underdense amorphous InGaZnO4 of density 5.24 g/cm³, O atom (bonded to 2 In and 1 Zn; to 3 In without the defect; 2.59 Å from the defect) at an O vacancy holding one H (charge +1; as H on metal; the missing O was bonded to 1 In and 2 Zn; nearest metals In at 1.9 Å, Zn at 2.2 Å, Zn at 2.3 Å, Zn at 3.3 Å and In at 4.1 Å)
functional: LAK on r2SCAN geometries
remark: such values missed their lab check; a learned potential made the glass; includes a lasting rearrangement of the glass
¹⁷O quadrupole coupling C_Q (eQV_zz/h): 5.61 MHz